First-principles data

hafnium telluride Hf3Te2 in I4/mmm, #139, Mg_Hf defect (13-fold site), site fraction 1/15; r²SCAN+rVV10; lattice constant a 3.703 Å; lattice constant c 18.21 Å; mean distance from the doped site to its 13 nearest neighbours 3.286 Å; change in volume per atom 0.842 %